[DFT-PBEsol] orthorhombic ordered Zr0.5Ti0.5Si2 (space group Amm2), -1.2% biaxial strain in the (001) plane: electronic DOS in a window of about ±0.2 eV centered on the Fermi energy = 0.223 states/eV per atom, strain energy = 4.529 meV/atom, direction-averaged in-plane stress σ_ip (positive for tension) = -4.000 GPa
[DFT (LDA)] tetragonal TlAsGe2N4 (space group I-4), at 4 GPa (remark: doubtful: the average over energy may be far from the value at the Fermi level itself, and can even change the other way): electronic DOS in a window of about ±0.2 eV centered on the Fermi energy = 0.675 states/eV per atom
[DFT-PBEsol] monoclinic ordered W0.25Mo0.75 (space group C2/m), -1% biaxial strain in the (010) plane: electronic DOS in a window of about ±0.2 eV centered on the Fermi energy = 0.566 states/eV per atom, strain energy = 5.195 meV/atom, direction-averaged in-plane stress σ_ip (positive for tension) = -5.102 GPa
[DFT-PBEsol] monoclinic ZrTi2PdSi4 (space group Pm), +0.5% biaxial strain in the (010) plane: electronic DOS in a window of about ±0.2 eV centered on the Fermi energy = 0.651 states/eV per atom, strain energy = 0.558 meV/atom, direction-averaged in-plane stress σ_ip (positive for tension) = 1.081 GPa
[DFT (LDA)] Al2GaN2As (space group P3m1): electronic DOS in a window of about ±0.2 eV centered on the Fermi energy = 0.195 states/eV per atom
[DFT-r2SCAN] trigonal LuTiSO6 (space group P312): electronic DOS in a window of about ±0.2 eV centered on the Fermi energy = 0.480 states/eV per atom
[DFT-PBE] orthorhombic NbZr2O6 (space group Immm), at 4 GPa: electronic DOS in a window of about ±0.2 eV centered on the Fermi energy = 0.612 states/eV per atom
[DFT-PBE] Hf4ZrCN4 (space group R3m): electronic DOS in a window of about ±0.2 eV centered on the Fermi energy = 0.313 states/eV per atom